* α-quartz SiO2(0001) surface with 9.7 geminal OH groups per nm², etch step (*O)2SiCl2 + HCl(g) + H2O(g) → (*O)SiCl3 + *OH + H2O(g) (HCl breaking the Si-O back bond, with H2O as the proton's relay), supercell cross-section 1.44 nm²: HSE06-D3(BJ)//r²SCAN+rVV10 with a CCSD(T) cluster correction (remark: not checked against measurements; a proton is already shared or passed in the adsorbed state) total binding energy of the two coadsorbed reactants relative to the free molecules and surface (negative if bound) -0.75 eV